First-principles data

Compound & Symmetry & System & Theory & Remark & Result \\
\hline
CoIrCeO$_6$ & No. 149 & - & DFT (r2SCAN) & without LO-TO splitting & highest-frequency Γ mode without LO–TO splitting 682 cm⁻¹ \\
In4AlSbP4 & Imm2 & - & DFT-PBEsol & - & ΔH$_f$ -0.21 eV/atom \\
CaK$_2$Cl$_4$ & No. 12 & +1% (010) biaxial strain & EV93 & - & mean clamped-ion dielectric constant 2.411; orientationally averaged refractive index in the long-wavelength limit 1.553 \\
MgCaS$_2$ & No. 123 & - & r2SCAN+D4 & - & conduction-band effective mass 0.35 m_e \\
BeRb$_2$O$_2$ & No. 139 & - & DFT-PBEsol & - & conduction-band effective mass 0.43 m_e \\
Ga$_3$Rh$_2$Pd & No. 123 & - & DFT (r2SCAN) & - & density 10.38 g/cm³; mean nearest-neighbor separation 2.617 Å; lattice parameter along the a axis 2.930 Å; c lattice constant 9.713 Å; average distance from the Pd site to its 8 nearest neighbors 2.683 Å \\
Al$_3$PtTi$_2$ & No. 156 & - & vdW-DF-cx & - & mean density of states in a window of roughly ±0.2 eV centred on E$_F$ 0.621 states/eV per atom \\
RuLa$_2$Ba & No. 160 & - & BEEF-vdW & - & calculated electronic band gap 0.00 eV \\